## cubic In<sub>2</sub>O<sub>3</sub>, Hf incorporated on the In sublattice neighboring interstitial O, charge 0, spin 1/2, on the In site with 6 O at a mean 2.19 Å, about C1 symmetry, nucleus: In with 6 O at 2.09 to 2.22 Å, 3.8 Å from the atom with the most spin
HSE06 results
remark: this charge is never the stable one; the isotropic part lacks core polarization
¹¹⁵In HFC tensor principal value closest to zero: -35.7 MHz
¹¹⁵In A-tensor principal component (middle in magnitude): -44.5 MHz
largest-magnitude principal value of the ¹¹⁵In hyperfine tensor: -44.7 MHz